Calculated properties

Formula  Case  Functional  Remark  Result
Mn substituting for Al at the coincidence interface of Al3Sc(111) with N-terminated WC-type TaN(0001)  one solute atom per 0.87 nm², matched at 1:4 surface cells, rotated by 0°, TaN strained by -1.6% and -1.6%  r2SCAN  not checked against measurements; an idealized interface, with no sites tried inside the TaN; the conductor would break within itself first; the fracture surfaces are metastable  ΔE$_{seg}$ (substitutional site in bulk Al$_3$Sc → TaN fracture surface, < 0 if bound) -0.85 eV
Ti replacing Sc at the coincidence interface of Al$_3$Sc(111) with O-terminated α-quartz SiO$_2$(0001)  one solute per 0.87 nm² of interface, lattice-matched at 3:4 surface cells with a 30° twist, mismatch strain of 1.7% and 1.7% taken up by SiO$_2$  r2SCAN  not checked against measurements; an idealized interface, with no sites tried inside the SiO2; the partner has distorted; a lower structure may exist; the conductor would break within itself first; the fracture surfaces are metastable; the bare oxygen-rich face may have a lower form  E$_{seg}$^FS, substitutional solute from bulk Al$_3$Sc to the Al$_3$Sc fracture surface (negative = bound) -0.03 eV